Computed values

## TiNbRu<sub>2</sub> (space group P4/mmm, no. 123), Ta on the Nb site (TaNb), on 1 of 8 sublattice sites
PBEsol results
remark: doubtful: the cells may differ in a second way, such as a distortion that only some of them made, so their differences needn't come from the stated change
DOS within ~0.4 eV of E<sub>F</sub>: 0.765 states/eV per atom

## (110)-oriented MoNi<sub>2</sub>Al surface (space group P4/mmm, no. 123), 5.7 Å slab
WC results
remark: doubtful: it includes the strain energy of another functional's geometry
surface energy γ: 2.39 J/m²

## (010)-oriented AgCu<sub>2</sub>AuSn<sub>2</sub> surface (space group Cmcm, no. 63), 18.9 Å slab
r2SCAN results
vacuum work function: 4.55 eV

## InGa<sub>3</sub>P<sub>3</sub>As (space group Cm, no. 8), Sb on the P site (SbP) (site 2 of 4), on 1 of 12 sublattice sites
LDA results
remark: doubtful: it includes the strain energy of another functional's geometry
ΔE<sub>sub</sub>: 0.83 eV

## (100)-oriented ScSbTe surface (space group Pnma, no. 62), 15.0 Å slab
BEEF-vdW results
vacuum work function: 4.92 eV

## LaZrSi (space group P4/nmm, no. 129)
sX-LDA results
DOS within ~0.2 eV of E<sub>F</sub>: 1.097 states/eV per atom

## (001)-oriented Pd<sub>4</sub>As surface (space group P-42<sub>1</sub>c, no. 114), 8.5 Å slab
HSE06 results
DOS within ~0.2 eV of E<sub>F</sub>: 0.398 states/eV per atom

## (110)-oriented Ba<sub>3</sub>Au<sub>2</sub>Ge<sub>4</sub> surface (space group C2/m, no. 12), 8.3 Å slab
PET-OMat-S (machine-learned potential) results
surface energy γ: 0.55 J/m²